DFT results

Compound, Symmetry, System, Method, Remark, Result
andalusite (Al2SiO5), -, "Hg-for-Al substitution (HgAl) (5-fold site), 1 in 8", r2SCAN meta-GGA, -, net spin magnetic moment per cell 1 μB; maximum local spin moment 0.282 μB
chalcopyrite MgGeAs2, -, "Co-for-Mg substitution (CoMg), 1 in 8", GGA-PBEsol, -, net spin magnetic moment per cell 2.926 μB; maximum local spin moment 1.776 μB
Ca1 O4 Y2, "Fd-3m, cubic", "vanadium-for-Y substitution, 1 in 16", optB88-vdW, -, net spin magnetic moment per cell 2 μB; maximum local spin moment 1.787 μB
Cd3 Te8 Zn5, "Cm, monoclinic", "Sb-for-Te substitution (SbTe) (site 6 of 8), 1 in 24", r2SCAN meta-GGA, "doubtful: the moment doesn't fit the electron count, so bands are partly filled on this k-mesh", net spin magnetic moment per cell 0.556 μB; maximum local spin moment 0.110 μB
ScNi5, P6/mmm, "Al substituting for Ni (6-fold site), 3.33% Al", GGA-PBEsol, doubtful, net spin magnetic moment per cell 3.95 μB
Ba2 O7 Ta2, "C2/m, monoclinic", "neutral vacant Ta site (VTa), 33-atom cell", DFT-LDA, -, net spin magnetic moment per cell 1 μB; maximum local spin moment 0.355 μB
Ba1 Ga3 Mn1, "P4/mmm, tetragonal", "Ge-for-Ga substitution (GeGa), 1 in 18", GGA-PBEsol, doubtful, net spin magnetic moment per cell 0.000 μB; maximum local spin moment 0.964 μB
As2 Cr1, "Pnn2, orthorhombic", "neutral H interstitial defect (H(i)), 36-atom cell", HSE06 hybrid DFT, doubtful, net spin magnetic moment per cell 0.491 μB; maximum local spin moment 2.892 μB
Au1 Fe3 O1, "Cmcm, orthorhombic", "N-for-O substitution (NO), 1 in 6", HISS, -, net spin magnetic moment per cell 61.21 μB; maximum local spin moment 3.373 μB
Ba1 Se3 Si1, "C2/m, monoclinic", "As-for-Se substitution (AsSe) (3-fold site), 4.17% As", mBEEF, -, net spin magnetic moment per cell 1.001 μB; maximum local spin moment 0.344 μB
RuAl2, I4/mmm, "V substituting for Al, 1 in 18", PBEsol+SOC, "doubtful: the moment doesn't fit the electron count, so bands are partly filled on this k-mesh", net spin magnetic moment per cell 2.296 μB; maximum local spin moment 1.380 μB; magnitude of the largest atomic orbital magnetic moment 0.022 μB
As3 Ga1 In4 P2, "P1, triclinic", "neutral vacant P site (VP) (next to 1 Ga and 3 In), 30-atom cell", r2SCAN meta-GGA, doubtful, net spin magnetic moment per cell 0.500 μB; maximum local spin moment 0.062 μB
Lu2 O7 Si1 Ti1, "Cm, monoclinic", "N-for-O substitution (NO) (site 3 of 5), 1 in 21", HLE17, -, net spin magnetic moment per cell 1 μB; maximum local spin moment 0.659 μB
H3Sn2PCO3Cl2, "P-1, triclinic", "As-for-C substitution (AsC), 1 in 4", rVV10, -, net spin magnetic moment per cell 1 μB; maximum local spin moment 0.136 μB
fergusonite LuNbO4, "C2/c, monoclinic", "As-for-O substitution (AsO) (4-fold site), 1 in 16", GGA-PBEsol, -, net spin magnetic moment per cell 1 μB; maximum local spin moment 0.359 μB
SnSi9, I-4, "neutral Si interstitial, 30-atom cell", GGA-PBEsol, doubtful, net spin magnetic moment per cell 0.251 μB; maximum local spin moment 0.018 μB
Ga8 S1 Se5 Te2, "P1, triclinic", "Bi-for-Te substitution (BiTe) (site 2 of 2), 1 in 4", r2SCAN+D3(BJ)-ATM, "doubtful: the moment doesn't fit the electron count, so bands are partly filled on this k-mesh", net spin magnetic moment per cell 0.556 μB; maximum local spin moment 0.142 μB
rutile TiO2, -, "Br-for-O substitution (BrO), 1 in 32", r2SCAN+D3(BJ)-ATM, -, net spin magnetic moment per cell 0.940 μB; maximum local spin moment 0.149 μB
Ba4O3, P-43m, "As substituting for O, 1 in 12", GGA-PBEsol, doubtful, net spin magnetic moment per cell 0.184 μB; maximum local spin moment 0.001 μB
In5 N1 P4, "I-4, tetragonal", "neutral vacant In site (VIn) (next to 1 N), 30-atom cell", GGA-PBEsol, doubtful, net spin magnetic moment per cell 0.224 μB; maximum local spin moment 0.014 μB
H-type La2Si2O7, "P-1, triclinic", "neutral vacant Si site (VSi) (site 1 of 4), 44-atom cell", r2SCAN+D3(BJ)-ATM, -, net spin magnetic moment per cell 2 μB; maximum local spin moment 0.667 μB
YBiO3, C2/c, "Ge substituting for Bi, 1 in 8", r2SCAN+rVV10, -, net spin magnetic moment per cell 1 μB; maximum local spin moment 0.143 μB
β-FeSi2, -, "Ir-for-Fe substitution (IrFe) (site 1 of 2), 1 in 8", optPBE-vdW, -, net spin magnetic moment per cell 1 μB; maximum local spin moment 0.181 μB
Cu1 Ga5 O8, "F-43m, cubic", "neutral H interstitial defect (H(i)), 28-atom cell", HSE06 hybrid DFT, -, net spin magnetic moment per cell 0.025 μB; maximum local spin moment 0.009 μB